At the HSE06 level, RuPtO4 (ruthenium platinum oxide) [Cmmm] ((001) biaxial strain, ε∥ = +2.4%, ε⊥ = 0) (remark: doubtful: the run may have ended in a false, metastable or unconverged electronic or spin state) shows a density of states within about 0.2 eV of the Fermi level of 0.214 states/eV per atom. According to GGA-PBEsol, FeSi (iron silicide) [P6/mmm] has a density of states within about 0.2 eV of the Fermi level of 0.708 states/eV per atom and a largest spin moment on one atom of 1.214 μB. At the HSE06 level, Ru4Zn2GaGe (ruthenium zinc gallium germanide) [P4/mmm] shows a density of states within about 0.2 eV of the Fermi level of 0.885 states/eV per atom. At the HSE06 level, BaAg2P2 (barium silver phosphide) [I4/mmm] shows a density of states within about 0.2 eV of the Fermi level of 0.087 states/eV per atom. According to AM05, TaHf4VC3 (tantalum hafnium vanadium carbide) [P3m1] has a density of states within about 0.2 eV of the Fermi level of 0.943 states/eV per atom and a largest spin moment on one atom of 0.006 μB. According to optB88-vdW, Zr2VB4 (zirconium vanadium boride) [Immm] (cell parameters taken from Ta2VB4) has a density of states within about 0.2 eV of the Fermi level of 0.371 states/eV per atom. According to LDA, Mo2PtB2 (molybdenum platinum boride) [Immm] has a density of states within about 0.2 eV of the Fermi level of 0.434 states/eV per atom. According to AM05+SOC, the Mo-Zn-Al compound MoZnAl2 [I4/mmm] has a density of states within about 0.2 eV of the Fermi level of 0.096 states/eV per atom. At the r2SCAN+SOC level, beta-ZrSi [Cmcm] (uniaxially strained by +2.4% along [010]) shows a density of states within about 0.2 eV of the Fermi level of 0.274 states/eV per atom, a mean Fermi velocity of 5.277 10⁵ m/s, an energy relative to the unstrained cell of 9.251 meV/atom and a uniaxial stress, positive in tension of 6.853 GPa. According to LDA, NiAlPSe [R3m] has a density of states within about 0.2 eV of the Fermi level of 0.750 states/eV per atom and a mean Fermi velocity of 4.168 10⁵ m/s. At the LDA level, YHf2N3 (yttrium hafnium nitride) [P-3m1] shows a density of states within about 0.2 eV of the Fermi level of 0.235 states/eV per atom. According to optB86b-vdW, the Hg-Al compound Hg2Al [Cmmm] has a density of states within about 0.2 eV of the Fermi level of 0.408 states/eV per atom. According to r2SCAN+rVV10, MgZr3N (magnesium zirconium nitride) [Pmmm] (uniaxial [100] strain of -3.6%, laterally clamped) has a density of states within about 0.2 eV of the Fermi level of 0.586 states/eV per atom. According to LDA, the Sc-Al compound Sc3Al [Pm-3m] has a density of states within about 0.2 eV of the Fermi level of 1.332 states/eV per atom and a mean Fermi velocity of 2.390 10⁵ m/s. According to LDA, the Nb-Rh compound NbRh2 [P63/mmc] has a density of states within about 0.2 eV of the Fermi level of 0.988 states/eV per atom. According to vdW-DF2, the Ti-Pt-Ag compound TiPtAg [P4/nmm] has a density of states within about 0.2 eV of the Fermi level of 0.586 states/eV per atom. According to GGA-PBEsol, the Cr-Al compound Cr3Al [Pm-3n] has a density of states within about 0.2 eV of the Fermi level of 0.692 states/eV per atom. According to MS-B86bl, MoSi2-type Ti2Pd [I4/mmm] (-3% biaxial strain in the (100) plane) has a density of states within about 0.2 eV of the Fermi level of 0.646 states/eV per atom, a mean Fermi velocity of 4.081 10⁵ m/s, an energy relative to the unstrained cell of 22.20 meV/atom and a mean in-plane stress, positive in tension of -7.067 GPa. At the optB88-vdW level, the Y-Rh-Cu-Zn compound YRhCuZn [F-43m] (cell parameters taken from YRhPdZn) shows a density of states within about 0.2 eV of the Fermi level of 0.577 states/eV per atom and a mean Fermi velocity of 5.632 10⁵ m/s. According to r²SCAN, WRhAl [P3112] has a density of states within about 0.2 eV of the Fermi level of 0.533 states/eV per atom. According to r²SCAN, Y2SiSe [I41/amd] has a density of states within about 0.2 eV of the Fermi level of 0.142 states/eV per atom. According to GGA-PBEsol, the Pt-Cu compound PtCu3 [Pm-3m] (uniaxially strained by +2% along [110]) has a density of states within about 0.2 eV of the Fermi level of 0.481 states/eV per atom, a mean Fermi velocity of 5.594 10⁵ m/s, an energy relative to the unstrained cell of 2.458 meV/atom and a uniaxial stress, positive in tension of 3.141 GPa. According to MS-PBEl, Sc3AlN (scandium aluminum nitride) [P63/mmc] has a density of states within about 0.2 eV of the Fermi level of 0.840 states/eV per atom. According to HSE06, La2HfZrGe2 (lanthanum hafnium zirconium germanide) [Immm] has a density of states within about 0.2 eV of the Fermi level of 1.002 states/eV per atom, a shear modulus (Hill average) of 20.20 GPa, a Young's modulus (Hill average) of 55.20 GPa, a Poisson's ratio (Hill average) of 0.366, a longitudinal speed of sound in a polycrystal of 3.563 km/s and a transverse speed of sound in a polycrystal of 1.638 km/s. According to GGA-PBEsol, rock salt TiC [Fm-3m] has a density of states within about 0.2 eV of the Fermi level of 0.148 states/eV per atom. According to r2SCAN+SOC, Ta4NbVC3 [P3m1] (remark: doubtful: the k-mesh, or the interpolation on it, may be too coarse) has a density of states within about 0.2 eV of the Fermi level of 0.268 states/eV per atom. At the r²SCAN level, the Ti-Cu compound Ti5Cu [Cmmm] shows a density of states within about 0.2 eV of the Fermi level of 1.405 states/eV per atom. At the optPBE-vdW level, Mo4AlGeC2 [P-6m2] shows a density of states within about 0.2 eV of the Fermi level of 0.594 states/eV per atom. At the GGA-PBEsol level, CoAsTe [Pmn21] shows a density of states within about 0.2 eV of the Fermi level of 0.302 states/eV per atom, a shear modulus (Hill average) of 79.99 GPa, a Young's modulus (Hill average) of 197.7 GPa, a resistivity times mean free path, ρλ (mean over directions) of 40.97 10⁻¹⁶ Ω m², a Poisson's ratio (Hill average) of 0.236 and a longitudinal speed of sound in a polycrystal of 5.347 km/s. According to GGA-PBEsol, ordered Ta0.25Nb0.75Mo [Pmmm] (remark: doubtful) has a density of states within about 0.2 eV of the Fermi level of 0.603 states/eV per atom. According to PBEsol+SOC, Mn2Hg2SeTe3 [P3m1] (remark: not the ground state) has a density of states within about 0.2 eV of the Fermi level of 0.110 states/eV per atom, a largest spin moment on one atom of 4.294 μB and a largest orbital moment on one atom, in size of 0.026 μB. According to LDA (VWN), Ti2MoPd3Ge3 (titanium molybdenum palladium germanide) [Amm2] has a density of states within about 0.2 eV of the Fermi level of 0.780 states/eV per atom.